First-principles data

Compound & Space group & System & Method & Result \\
\hline
Rh3Zn2Al & P4/mmm & spin-orbit: if heavy & phonons alone in r²SCAN, at 300 K & r2SCAN electron-phonon resistivity at room temperature, SOC-corrected where applicable 4.15 μΩ cm; r2SCAN electron mean free path at room temperature, including any spin-orbit correction 25.7 nm \\
LuScSb$_2$ & R$\bar{3}$m & spin-orbit: if heavy & the Boltzmann equation for a metal (on r²SCAN's electron-phonon coupling, with PBEsol's spin-orbit correction) & r2SCAN electron-phonon resistivity at room temperature, SOC-corrected where applicable 20.67 μΩ cm; r2SCAN electron-phonon resistivity at room temperature in the lowest-resistivity direction, including any SOC correction 20.48 μΩ cm; r2SCAN electrical resistivity anisotropy ratio (max/min, including any SOC correction) 1.01; r2SCAN electron mean free path at room temperature, including any spin-orbit correction 27.5 nm; electron Drude lifetime τ$_D$ at room temperature from r2SCAN, with spin–orbit correction if any 39.3 fs; electrical resistivity of a square nanowire 8 nm wide at room temperature (r2SCAN, with any SOC correction) 89.7 μΩ cm \\
B2 RhAl & Pm-3m & spin-orbit: if heavy & phonons alone in r²SCAN, at 300 K & r2SCAN electron-phonon resistivity at room temperature, SOC-corrected where applicable 4.19 μΩ cm; r2SCAN electron mean free path at room temperature, including any spin-orbit correction 59.0 nm \\
RbK3O (rubidium potassium oxide) & Cmcm, No. 63 & spin-orbit: if heavy & phonons alone in r²SCAN, at 300 K & r2SCAN electron-phonon resistivity at room temperature, SOC-corrected where applicable 56.27 μΩ cm; r2SCAN electron mean free path at room temperature, including any spin-orbit correction 13.5 nm \\
Y2GaAl5 & Amm2 & spin-orbit: if heavy & phonons alone in r²SCAN, at 300 K & r2SCAN electron-phonon resistivity at room temperature, SOC-corrected where applicable 17.19 μΩ cm; r2SCAN electron mean free path at room temperature, including any spin-orbit correction 11.6 nm \\
Sc$_5$SiS$_4$ & I4/m & spin-orbit: if heavy & phonons alone in r²SCAN, at 300 K & r2SCAN electron-phonon resistivity at room temperature, SOC-corrected where applicable 22.01 μΩ cm; r2SCAN electron mean free path at room temperature, including any spin-orbit correction 6.5 nm \\
Li$_4$H & R$\bar{3}$m & spin-orbit: if heavy & phonons alone in r²SCAN, at 300 K & r2SCAN electron-phonon resistivity at room temperature, SOC-corrected where applicable 13.17 μΩ cm; r2SCAN electron mean free path at room temperature, including any spin-orbit correction 10.8 nm \\
Cu$_2$ZnGaTe$_4$ & I$\bar{4}$2m & spin-orbit: if heavy & the Boltzmann equation for a metal (on r²SCAN's electron-phonon coupling, with PBEsol's spin-orbit correction) & r2SCAN electron-phonon resistivity at room temperature, SOC-corrected where applicable 37.68 μΩ cm; r2SCAN electron-phonon resistivity at room temperature in the lowest-resistivity direction, including any SOC correction 36.16 μΩ cm; r2SCAN electrical resistivity anisotropy ratio (max/min, including any SOC correction) 1.14; r2SCAN electron mean free path at room temperature, including any spin-orbit correction 8.7 nm; electron momentum relaxation time at room temperature (Drude model) 16.9 fs; electrical resistivity of a square nanowire 8 nm wide at room temperature (r2SCAN, with any SOC correction) 59.2 μΩ cm \\